DFT results

At the r2SCAN meta-GGA level, W$_{3}$SiGe$_{5}$ (space group C2) shows a frequency of the lowest Γ-point optical mode (negative values denote imaginary frequencies) of 118.1 cm⁻¹.

At the optB88-vdW level, MoTa$_{4}$NbC$_{6}$ (space group P3m1) shows an electronic density of states near the Fermi level (within about 0.4 eV) of 0.388 states/eV per atom.

At the B1WC level, magnesium carbonate (space group P321) (-1% uniaxial strain along [0001]) shows a computed bandgap of 6.64 eV.

According to DFT (PBEsol), Au2SbSe (space group Cm) has a mean atomic volume of 21.3 Å3/atom.

At the r2SCAN meta-GGA level, BaCaN$_{4}$ (space group C2) (-3% biaxial strain in the (001) plane, other dimensions held) shows a mean nearest-neighbour (NN) spacing of 1.631 angstrom, a min. Ca–1NN distance of 2.310 angstrom and a distance from calcium to the furthest atom in its first coordination sphere of 2.739 angstrom.

At the DFT (PBEsol) level, YAlTe$_{3}$ (space group P2$_{1}$/m) shows a Debye temperature from elastic constants of 136.9 K.

At the HSE06 hybrid DFT level, TiMnAl$_{2}$ (space group P4/mmm) shows a net magnetization of 1.17 μ_B/atom.

According to HSE06 hybrid DFT, Pt4Pd3Al (space group I4/mmm) has a computed bandgap of 0.00 eV.

At the HSE06 hybrid DFT level, Mo$_{2}$NbSi$_{2}$ (space group P4/mbm) shows an electronic density of states near the Fermi level (within about 0.2 eV) of 0.527 states/eV per atom.

According to DFT (PBEsol), ZnTl2Cl2 (space group I4/mmm) (on the lattice of HgTl2Cl2) has a frequency of the lowest Γ-point optical mode (negative values denote imaginary frequencies) of -34.95 cm⁻¹, a relative permittivity ε$_{r}$ (electronic contribution, averaged over directions) of 4.867 and a mean long-wavelength refractive index of 2.206.

At the AM05+U level, BeMg$_{2}$Zn$_{2}$Te$_{5}$ (space group R3m) shows a computed E$_{g}$ (direct) of 1.750 eV.

According to HSE06 hybrid DFT, InGeO3 (space group P-31m) has a ΔH$_{f}$ of -1.53 eV/atom.